First-principles data

r²SCAN+rVV10 predicts that a surface Ru atom (bonded to 4 H and 9 Ru; 0.1 Å above the adsorbate-free surface's top heavy atom) beside intact adsorbed O3 on H-covered Ru(0001) (θ = 1 ML, fcc sites) (adsorbed at an areal density of 0.99/nm²) (remark: at best metastable, as a reacted form is lower; a bond of the surface opens) has a d_min(Ru–H) of 1.59 Å, a max. Ru-H bond distance of 1.80 Å, a Ru-Ru bond length (min) of 2.68 Å and an upper end of the Ru–Ru bond-length range of 2.75 Å.